DFT results

Compound	Space group	System	Theory	Work function φ [eV]
(001) NbW surface	P4/nmm, No. 129	slab thickness = 6.5 Å	DFT-LDA	4.13